Computed values

crystal; system; theory; result
aqueous [Zn(C4H5NO4)(H2O)3]; "octahedral, singlet, ligand bound by 1 amine N and 2 carboxyl O; ligand, in any protonation state: L-aspartate"; ωB97M-V/SMD//B3LYP-D4 with no outer waters; "IAO charge on Zn 1.55 e; intrinsic atomic orbital charge on the L-aspartate ligand -1.74 e; ⟨q_IAO⟩ of the H₂O ligands 0.06 e; intrinsic atomic orbital (IAO) charge of the most positive hydrogen 0.431 e"
[ZnBr(H2O)5]⁺ in aqueous solution; octahedral, singlet; ωB97M-V/SMD//B3LYP-D4 with no outer waters; "IAO charge on Zn 1.52 e; IAO charge q(Br) of the ligand atom -0.81 e; ⟨q_IAO⟩ of the H₂O ligands 0.06 e; intrinsic atomic orbital (IAO) charge of the most positive hydrogen 0.432 e"
[Zn(C2H4NO2)(H2O)4]⁺ in aqueous solution; "octahedral, singlet, ligand bound by 1 amine N and 1 carboxyl O; ligand, in any protonation state: glycinate"; ωB97M-V/SMD//B3LYP-D4 with no outer waters; "IAO charge on Zn 1.55 e; intrinsic atomic orbital charge on the glycinate ligand -0.80 e; ⟨q_IAO⟩ of the H₂O ligands 0.06 e; intrinsic atomic orbital (IAO) charge of the most positive hydrogen 0.433 e"
[Zn(C7H6N2)(OH)(H2O)2]⁺ in aqueous solution; "tetrahedral, singlet, ligand bound by 1 ring N, protonated at ring N; ligand, in any protonation state: benzimidazole"; ωB97M-V/SMD//B3LYP-D4 with no outer waters; "IAO charge on Zn 1.55 e; intrinsic atomic orbital charge on the benzimidazole ligand 0.13 e; ⟨q_IAO⟩ of the H₂O ligands 0.07 e; hydroxo ligand charge q(OH) from IAO population analysis -0.82 e; intrinsic atomic orbital (IAO) charge of the most positive hydrogen 0.442 e"
aqueous [Zn(C6H5O3)(H2O)4]⁺; "octahedral, singlet, ligand bound by 1 carbonyl O and 1 phenolic O; ligand, in any protonation state: maltolate"; ωB97M-V/SMD//B3LYP-D4 with no outer waters; "IAO charge on Zn 1.56 e; intrinsic atomic orbital charge on the maltolate ligand -0.80 e; ⟨q_IAO⟩ of the H₂O ligands 0.06 e; intrinsic atomic orbital (IAO) charge of the most positive hydrogen 0.434 e"
[Zn(HS)(H2O)4]⁺ in aqueous solution; "distorted trigonal bipyramidal, singlet; ligand, in any protonation state: sulfide"; ωB97M-V/SMD//B3LYP-D4 with no outer waters; "IAO charge on Zn 1.49 e; Σq_IAO over the HS ligand -0.74 e; ⟨q_IAO⟩ of the H₂O ligands 0.06 e; intrinsic atomic orbital (IAO) charge of the most positive hydrogen 0.439 e"
[Zn(CH4N2S)(H2O)5]2+ in water; "octahedral, singlet, ligand bound by 1 S; ligand, in any protonation state: thiourea"; ωB97M-V/SMD//B3LYP-D4 with no outer waters; "IAO charge on Zn 1.52 e; intrinsic atomic orbital charge on the thiourea ligand 0.13 e; ⟨q_IAO⟩ of the H₂O ligands 0.07 e; intrinsic atomic orbital (IAO) charge of the most positive hydrogen 0.438 e"
[ZnF(OH)(H2O)3] (solvent: water); trigonal bipyramidal, singlet; ωB97M-V/SMD//B3LYP-D4 with no outer waters; "IAO charge on Zn 1.56 e; IAO charge q(F) of the ligand atom -0.88 e; hydroxo ligand charge q(OH) from IAO population analysis -0.84 e; ⟨q_IAO⟩ of the H₂O ligands 0.05 e; intrinsic atomic orbital (IAO) charge of the most positive hydrogen 0.433 e"
[Zn(H2PO2)(H2O)5]⁺ in aqueous solution; "octahedral, singlet, ligand bound by 1 O; ligand, in any protonation state: hypophosphite"; ωB97M-V/SMD//B3LYP-D4 with no outer waters; "IAO charge on Zn 1.57 e; Σq_IAO over the H2PO2 ligand -0.80 e; ⟨q_IAO⟩ of the H₂O ligands 0.05 e; intrinsic atomic orbital (IAO) charge of the most positive hydrogen 0.434 e"
[Zn(NH3)6]2+ in water; octahedral, singlet; ωB97M-V/SMD//B3LYP-D4 with no outer waters; "IAO charge on Zn 1.52 e; IAO fragment charge averaged over the NH3 ligands 0.08 e; intrinsic atomic orbital (IAO) charge of the most positive hydrogen 0.324 e"
aqueous [Zn(HPO4)(H2O)5]; "octahedral, singlet, ligand bound by 1 phosphoryl O, protonated at phosphoryl O; ligand, in any protonation state: phosphate"; ωB97M-V/SMD//B3LYP-D4 with no outer waters; "IAO charge on Zn 1.56 e; Σq_IAO over the HPO4 ligand -1.69 e; ⟨q_IAO⟩ of the H₂O ligands 0.02 e; intrinsic atomic orbital (IAO) charge of the most positive hydrogen 0.432 e"
[Zn(HO2)(H2O)5]⁺ in aqueous solution; "octahedral, singlet, ligand bound by 1 O, protonated at O; ligand, in any protonation state: peroxide"; ωB97M-V/SMD//B3LYP-D4 with no outer waters; "IAO charge on Zn 1.56 e; Σq_IAO over the HO2 ligand -0.81 e; ⟨q_IAO⟩ of the H₂O ligands 0.05 e; intrinsic atomic orbital (IAO) charge of the most positive hydrogen 0.433 e"